- SrPdP (space group I4_1md), Cl at the P position (ClP), 1 in 10: HISS density of states within about 0.4 eV of the Fermi level 0.282 states/eV per atom
- Ca3NTe (space group Pm-3m), neutral native N interstitial (N_i), 40-atom cell: HSEsol density of states within about 0.4 eV of the Fermi level 0.231 states/eV per atom
- Ga12Al6O2N13As3 (space group Cm), close pair: PBEsol density of states within about 0.4 eV of the Fermi level 0.116 states/eV per atom
- PdSe2 (space group Pa-3), In at the Pd position (InPd), 1 in 8: r2SCAN density of states within about 0.4 eV of the Fermi level 0.532 states/eV per atom